First-principles data

hexagonal PtZn5 (P-62m, no. 189); r²SCAN; DOS at EF: 0.24 per eV per atom
Li2CeBr6 (P-31m); r²SCAN+rVV10 shifted to the HSE06 gap; static refractive index n(0): 1.99; electronic dielectric constant: 3.96; RI at 589 nm: 2.13; optical birefringence (λ → ∞): 0.063; birefringence at a wavelength of 589 nm: 0.092; photon energy hν at the 1 per micron onset of direct absorption: 2.82 eV